DFT results

MgAl4As4Se in R3m was studied in r2SCAN, where its electron effective mass equals 0.34 electron masses.
CdZn7S7Se in P3m1 was studied in rMS-RPBEl, where its electron effective mass equals 0.19 electron masses.
Zr2Sn3S10 in P-3m1 was studied in rVV10, where its electron effective mass equals 0.61 electron masses.
ordered Mg0.4Cd0.6S0.8Se0.2 in R3m was studied in r2SCAN, where its electron effective mass equals 0.20 electron masses.
Within SOGGA11, CaAlSbO in P6_3mc is found to have an electron effective mass of 0.25 electron masses.
Al2SiS in I-42d was studied in AM05, where its electron effective mass equals 0.34 electron masses.
Within BEEF-vdW, LiZnSO4F in C2/c is found to have an electron effective mass of 0.54 electron masses.
Within r2SCAN, ordered SnSe1.75S0.25 in Cm (remark: doubtful) is found to have an electron effective mass of 0.31 electron masses.
La4O2Te3S in Cm was studied in PBEsol, where its electron effective mass equals 0.55 electron masses.
Sr3La3P3TeSe2 in Cm was studied in LDA (remark: doubtful), where its electron effective mass equals 0.37 electron masses.
CsK2YNb2O8 in P-3m1 was studied in r2SCAN, where its electron effective mass equals 1.02 electron masses.
Hg3As2BrCl in P1 was studied in r2SCAN+D3(BJ), where its electron effective mass equals 0.31 electron masses.
Ca2Nb2O7 in C2/m was studied in r2SCAN+D3(BJ) (remark: doubtful), where its electron effective mass equals 2.67 electron masses.
Within r2SCAN, AlGa2PO7 in Cm is found to have an electron effective mass of 0.40 electron masses.
NaCaAsO4 in I-4 was studied in LDA, where its electron effective mass equals 0.51 electron masses.
Al2PTaO8 in Cmmm was studied in PBEsol (remark: doubtful), where its electron effective mass equals 0.88 electron masses.
Within r2SCAN+SOC, ordered Na0.5Li0.5HgI3 in Cm is found to have an electron effective mass of 0.33 electron masses.
Within rMS-RPBEl, HfCrSi2C4 in P3m1 (remark: doubtful: the gap is so narrow that the bands may be inverted) is found to have an electron effective mass of 0.16 electron masses.
Hf2Cl4IBr3 in P1 was studied in GAM, where its electron effective mass equals 2.42 electron masses.
ordered Mg0.5Hg0.5Te in Pmn2_1 was studied in PBEsol, where its electron effective mass equals 0.07 electron masses.
CsHF in C2/m was studied in r2SCAN (remark: doubtful), where its electron effective mass equals 0.77 electron masses.
In2AlP2As in Cm was studied in LDA, where its electron effective mass equals 0.07 electron masses.
Within PBEsol, CsScSe2 in P-3m1 is found to have an electron effective mass of 0.54 electron masses.
MgCdZn2O4 in R3m was studied in N12, where its electron effective mass equals 0.22 electron masses.
Ag2AsOF5 in Imm2 was studied in SG4, where its electron effective mass equals 0.53 electron masses.
NaAg2AlF6 in R-3 was studied in MS-B86bl, where its electron effective mass equals 0.53 electron masses.
Within r2SCAN, magnesium silicon arsenide (MgSiAs2) in Cm is found to have an electron effective mass of 0.29 electron masses.
Within r2SCAN, ordered In1.5Ga0.5SSe2 in P1 is found to have an electron effective mass of 0.18 electron masses.
Within r2SCAN, KSiO2H in Cmcm is found to have an electron effective mass of 1.02 electron masses.
Within vdW-DF3-opt1, K3Nb2BiO9 in P-3m1 is found to have an electron effective mass of 0.37 electron masses.
ScAg3As2O8 in C2/m was studied in PBEsol, where its electron effective mass equals 0.36 electron masses.
Rb2AlH5 in P4/mmm was studied in SCAN, where its electron effective mass equals 0.51 electron masses.